formula & space group & case & method & defect formation energy [eV] \\
\hline
YBi(BO$_{3}$)$_{2}$ & R-3 & neutral O vacancy defect ($\mathrm{v_{O}}$), under oxygen-rich conditions & r²SCAN & 5.7 \\
BaFeO3 & R3m & neutral O vacancy, O-rich & r2SCAN+U & 0.9 \\
Ba8Ag2SnTe5 & I4/mmm & neutral Ag vacancy, Ag-rich & r2SCAN+rVV10 & 0.0 \\
CuZnSiP5 & I-4 & neutral Cu vacancy, Cu-rich & r²SCAN & 1.6 \\
Cu$_{2}$WMoO$_{8}$ & P1 & neutral O vacancy defect ($\mathrm{v_{O}}$), under oxygen-rich conditions & r²SCAN & 2.7 \\
Ba$_{3}$SrHf$_{4}$O$_{12}$ & I4/mmm & neutral O vacancy defect ($\mathrm{v_{O}}$), under oxygen-rich conditions & r²SCAN & 7.1 \\
La3CuS5 & Pnma & neutral S vacancy, S-rich & r²SCAN & 3.4 \\
KCa$_{14}$B$_{5}$N$_{15}$ & P4/m & neutral N vacancy defect ($\mathrm{v_{N}}$), under nitrogen-rich conditions & r²SCAN & 0.8 \\
MoO(OH) & Pnma & neutral Mo vacancy defect ($\mathrm{v_{Mo}}$), under molybdenum-rich conditions & r2SCAN+U & 3.1 \\
AlTi$_{4}$N$_{4}$ & P6$_{3}$/mmc & neutral Al vacancy defect ($\mathrm{v_{Al}}$), under aluminum-rich conditions & r²SCAN & 2.6 \\
Sr2CoNbO6 & Fm-3m & neutral O vacancy, O-rich & r²SCAN & 4.7 \\
MnFe$_{3}$Al$_{4}$ & I4/mmm & neutral Fe vacancy defect ($\mathrm{v_{Fe}}$), under iron-rich conditions & r²SCAN & 0.4 \\
GeSi$_{7}$ & P-43m & neutral Si vacancy defect ($\mathrm{v_{Si}}$), under silicon-rich conditions & r²SCAN & 3.8 \\
Al1 B1 Ni1 O4 & Pnma & neutral vacancy on the O sublattice, oxygen chemical potential at its upper limit & r2SCAN+U & 6.5 \\
ilmenite-type CaSnO$_{3}$ & - & neutral O vacancy defect ($\mathrm{v_{O}}$), under oxygen-rich conditions & r²SCAN & 4.8 \\
La3Al2O7 & I4/mmm & neutral O vacancy, O-rich & r²SCAN & 6.4 \\